Simulation summary

Calculations on neutral V_Se (site 1 of 3) in Cd₃ZnSe₃Te (Pmm2) (32 atoms per supercell, pure elements as reference) with MACE-MPA-0 (machine-learned potential) yield a formation energy of 2.8 eV.
Calculations on neutral V_Nb (site 3 of 3) in Nb₅Ru (P4/mmm) (simulation box of 24 atoms) with r2SCAN yield a density of states within about 0.4 eV of the Fermi level of 0.851 states/eV per atom.
With r2SCAN, we obtain for LaYScGa₂ (F222) a density of states within about 0.4 eV of the Fermi level of 0.888 states/eV per atom and an energy of mixing from LaSc2Ga2 and LaY2Ga2 in the I4/mmm structure of 10.05 meV/atom.
With SOGGA11, we obtain for a neutral Ca interstitial in CaZn (Cmcm) (24-atom cell) a density of states within about 0.4 eV of the Fermi level of 0.721 states/eV per atom.
With r2SCAN+D3(BJ), we obtain for a sheet of Hf₂Ti₂VSe₁₀ (C2/m) (2 layers thick) a mean distance to the nearest neighbour of 2.569 Å, a height between the outermost atoms of 9.464 Å and a mean spacing of the layers of 6.157 Å.
With HSE06, we obtain for a neutral La vacancy in a sheet of LaTlI (24-atom cell) (remark: doubtful: a hybrid seldom loses a moment, so this one has probably kept a false state from its start) a calculated widest gap near the Fermi level of 0.472 eV, a calculated gap between filled and empty levels of 0.000 eV, a net spin moment of the cell of 0.000 μB and a largest spin moment on one atom of 0.000 μB.
With r2SCAN, we obtain for ZrRhGa (P6̄2m) a density of states within about 0.2 eV of the Fermi level of 0.567 states/eV per atom.
Calculations on the (100) facet of BaAg₂Zn₂ (I4/mmm) (t_film = 9.4 Å) with LDA yield a work function of 3.5 eV.